Computed values

[r2SCAN+rVV10] C12H18CdN10O10P2 (#2): mean atoms-in-molecules (AIM) basin volume for Cd = 14.7 Å3, mean atoms-in-molecules (AIM) basin volume for C = 9.4 Å3, mean atoms-in-molecules (AIM) basin volume for P = 2.9 Å3, mean atoms-in-molecules (AIM) basin volume for O = 17.6 Å3, mean atoms-in-molecules (AIM) basin volume for N = 13.6 Å3, mean atoms-in-molecules (AIM) basin volume for H = 3.4 Å3
[r²SCAN] NbS (I41md): mean interband ε″ (800–2500 nm) = 33
[r²SCAN] La-Pd-Au-In compound LaPdAuIn (#160): average La Bader charge = 1.60 e, average Pd Bader charge = -0.84 e, average Au Bader charge = -1.08 e, average In Bader charge = 0.31 e
[r²SCAN] manganese cobalt silicide (MnCo3Si4) (#146): enthalpy of formation = -0.41 eV per atom
[r²SCAN] MgPd3Sb2 (C2/m): resistivity–mean free path product along the worst axis = 32.9 ×10⁻¹⁶ Ω m²
[r²SCAN] Ta-Nb-Au compound TaNb4Au (#10): unscreened free-carrier plasma energy ħω_p = 5.00 eV, lowest of the three principal unscreened plasma energies = 4.30 eV, lowest plasmon energy ħω_pl = 14.47 eV, plasmonic FOM (−Re ε/Im ε) at 633 nm = 0.33, solar-weighted absorptance of an optically thick sample = 33 %, visible transmittance T_vis at a film thickness of 10 nm = 18 %
[r²SCAN] Mg-Ir-Zn compound Mg2Ir2Zn3 (#12): mean atoms-in-molecules (AIM) basin volume for Mg = 6.0 Å3, mean atoms-in-molecules (AIM) basin volume for Ir = 27.4 Å3, mean atoms-in-molecules (AIM) basin volume for Zn = 15.1 Å3
[r2SCAN+rVV10] La2Y4Sb3N2 (#139): CIELAB lightness L* = 62, a* = 0.00, b* = 0.00, C* value in CIELAB color space = 0.00